Simulation summary

With PBE, we obtain for KTaO3 (space group Amm2) (remark: without LO-TO splitting) a highest phonon wavenumber at q = 0 (without LO–TO splitting) of 518 1/cm. In experiments on KTaO3 (phase not stated), the highest zone-centre phonon is 837 cm⁻¹ (12 K, LO4 mode, infrared). With PW91, we obtain for a sheet of HfTe2 (biaxial in-plane strain ε = +2%) a lowest q = 0 optical phonon frequency ν_opt (minus sign if imaginary) of 80.63 1/cm. With PBE, we obtain for Ba3CaCl8 (space group Pm-3m) a mass density of 3.223 g/cm^3, a mean NN distance of 3.052 Å, a lattice parameter a of 7.237 Å and a ⟨d⟩ from the Cl site to its 10 NNs of 3.425 Å. With mBJ, we obtain for Ga2AlPAs2 (space group Imm2) (-1% (001) biaxial strain) a hole eff. mass (directional harmonic avg.) of 0.261 m_0. With PBEsol, we obtain for In2GaAlO6 (space group P-6m2) (+1.2% (0001) biaxial strain) a (0001) out-of-plane strain of -1.113 %. Calculations on B4N3Sb (space group Pmm2) with HSE06 yield a calculated band gap E_g of 0.00 eV. Calculations on Ga6O (space group R-3m) with LDA yield a calculated band gap E_g of 0.00 eV. With PBE+D3, we obtain for BiSbTe3 (space group Pmc21) a calculated band gap E_g of 0.36 eV. Calculations on Pb6Se5Te (space group P3m1) with PBE yield an elastic constant C44 of 10.08 GPa. With PET-OMat-S (machine-learned potential), we obtain for Na2Al2SiSb (space group P4mm) a ΔE_f of -0.14 eV atom⁻¹. With PBE+D3, we obtain for CeAsS (space group P4/nmm) a net magnetization of 0.21 μ_B/atom. Calculations on antifluorite Li2S (space group Fm-3m) (+3.6% biaxial strain in the (110) plane) with PBE yield a calculated smallest valence-to-conduction band gap at the same k-point of 3.830 eV.